| Crystal | Space group | Case | Theory | Remark | Result | experiment |
|---|---|---|---|---|---|---|
| zinc-blende CdS | #216 | uniaxial strain ε = -2% along [001] | MGGAC | - | calculated smallest valence-to-conduction band gap at the same k-point 2.066 eV | unstrained CdS (zincblende, F-43m): band gap = 2.4 eV (300 K, direct) |
| YNbO4 | P2/c | - | WC | - | average electron effective mass 1.86 m₀ | - |
| RbK2LuBr6 | R3 | - | r2SCAN+SOC | doubtful | mh* (harmonic average over directions) 1.584 m₀ | - |
| Zn2In2O5 | R3m | - | rev-vdW-DF2 | doubtful: it includes the strain energy of another functional's geometry | E_f -1.59 eV/atom | - |
| monoclinic LiCuGa2Se2S2 | #5 | -1.2% (010) biaxial strain | DD-RSH-CAM | - | calculated Eg 3.14 eV | - |
| tetragonal LiFe2SiP | #107 | - | vdW-DF-cx | doubtful: it includes the strain energy of another functional's geometry | E_f -0.46 eV/atom | - |
| Ca4NPSe | Cmcm | - | DFT-HSE06 | - | calculated Eg 1.69 eV | - |
| In4BAs4Sb | R3m | - | PET-MAD-S 1.6 (machine-learned potential) | - | E_f -0.16 eV/atom | - |
| trigonal Hf4V2CN | #164 | - | DFT-HSE06 | - | calculated Eg 0.00 eV | - |
| tetragonal ordered Sn0.125Si0.875 | #115 | -1% (001) biaxial strain | GFN1-xTB (tight binding) | - | mean atomic volume 22.8 Å^3/atom | - |
| monoclinic Na4AuIBrCl | #10 | uniaxial strain ε = -1.6% along [001] | DFT-r2SCAN | - | low-frequency dielectric constant 7.1 | - |
| TaMo5 | P2/m | -2% uniaxial strain along [100] | DFT-PBEsol | doubtful: it relaxed to a cell whose proportions differ from the given one's by over 8%; without LO-TO splitting | highest optical phonon frequency at Γ 272 cm-1 | - |
| cubic Hf2RuPd | #225 | - | DFT-PBEsol | - | incompressibility 189 GPa | - |
| rhombohedral Ba2SrMn2O8 | #166 | - | DFT-r2SCAN | doubtful | mh* (harmonic average over directions) 4.653 m₀ | - |
| trigonal Ti5HfN6 | #164 | - | DFT-r2SCAN | - | D(E) averaged from about 0.4 eV below to about 0.4 eV above EF 0.388 states/eV per atom | - |
| tetragonal Sc3MnIn2 | #123 | - | HISS | doubtful | mean atomic volume 21.9 Å^3/atom | - |